Computed values

When the CrAs2(1 0 0) surface [C2/m, No. 12] (15.3 Å film) is calculated with PBEsol, the γ_surf is 1.11 J/m2.

When the pyrite-type SnN2(0 0 1) surface (12.7 Å film) is calculated with HSE12s (remark: doubtful: it includes the strain energy of another functional's geometry), the γ_surf is 1.73 J/m2.

We ran HSE06 on the MgAg8Sn2(1 0 0) surface [C2/m, No. 12] (14.6 Å film) (remark: doubtful: it includes the strain energy of another functional's geometry) and found that its γ_surf is 0.70 J/m2.

When the Co2Pd2Ni5(1 0 0) surface [C2/m, No. 12] (15.4 Å film) is calculated with MACE-MPA-0 (machine-learned potential), the γ_surf is 2.68 J/m2.

When the (001) surface of BaSn2O3 [Imma] (5.1 Å film) is calculated with SevenNet-0+D3(BJ) (machine-learned potential), the γ_surf is 0.27 J/m2.

When the NbSiC2(1 0 0) surface [Pmn21, No. 31] (9.5 Å film) is calculated with HISS (remark: doubtful: it includes the strain energy of another functional's geometry), the γ_surf is 1.97 J/m2.

We ran HSE06 on the TaCuGe(0 0 1) surface [Pnma, No. 62] (7.4 Å film) (remark: doubtful: it includes the strain energy of another functional's geometry) and found that its γ_surf is 2.12 J/m2.

We ran HSE06 on the V4AuAsN2(11-20) surface [P-6m2, No. 187] (7.5 Å film) (remark: doubtful: it includes the strain energy of another functional's geometry) and found that its γ_surf is 1.64 J/m2.

When the Mg2LaPd(0 0 1) surface [Cmcm, No. 63] (12.4 Å film) is calculated with HSE06 (remark: doubtful: it includes the strain energy of another functional's geometry), the γ_surf is 0.92 J/m2.

When the (110) surface of TaCoCuAl [P4mm] (4.0 Å film) is calculated with PBEsol, the γ_surf is 2.10 J/m2.

When the Zr2VC(11-20) surface [P63/mmc, No. 194] (4.8 Å film) is calculated with r²SCAN (remark: doubtful), the γ_surf is 1.94 J/m2.

When the W4Mo3(0 0 1) surface [C2/m, No. 12] (10.4 Å film) is calculated with EAM (force field), the γ_surf is 3.30 J/m2.

When the (001) surface of Mg2C3 [Pnnm] (9.3 Å film) is calculated with SCAN (remark: doubtful: it includes the strain energy of another functional's geometry), the γ_surf is 1.16 J/m2.

When the Sr2SbBr(1 0 1) surface [I41/amd, No. 141] (17.5 Å film) is calculated with HSE06, the γ_surf is 0.36 J/m2.

We ran PBEsol on the FeNi6(10-11) surface [R-3, No. 148] (4.1 Å film) and found that its γ_surf is 2.82 J/m2.

When the (10-10) surface of ZrNi3Ge2 [P63/mmc] (10.3 Å film) is calculated with PBEsol, the γ_surf is 2.08 J/m2.

When the Ta2Co3Cu3(0 1 0) surface [Cm, No. 8] (7.2 Å film) is calculated with PET-OMat-S (machine-learned potential), the γ_surf is 2.29 J/m2.

We ran HSE06 on the (11-20) surface of BaSrZn2Sn2 [P-3m1] (6.9 Å film) (remark: doubtful: it includes the strain energy of another functional's geometry) and found that its γ_surf is 0.81 J/m2.

We ran HSE06 on the Co2Pt3Cu(1 0 1) surface [P4/mmm, No. 123] (10.4 Å film) (remark: doubtful: it includes the strain energy of another functional's geometry) and found that its γ_surf is 1.76 J/m2.

We ran PET-MAD-S 1.6 (machine-learned potential) on the D023 MgAg3(1 0 0) surface (8.1 Å film) and found that its γ_surf is 1.04 J/m2.

When the WMn2Si(1 1 0) surface [Fm-3m, No. 225] (6.1 Å film) is calculated with PET-OMat-S (machine-learned potential), the γ_surf is 2.57 J/m2.

When the SrLa5In6(1 0 0) surface [Immm, No. 71] (8.3 Å film) is calculated with PBEsol, the γ_surf is 0.86 J/m2.

We ran PBEsol on the ZrIrAs(11-20) surface [P-6m2, No. 187] (6.5 Å film) and found that its γ_surf is 1.93 J/m2.

We ran r²SCAN on the Sc3Ta2NbC6(0 1 0) surface [C2/m, No. 12] (9.5 Å film) and found that its γ_surf is 3.21 J/m2.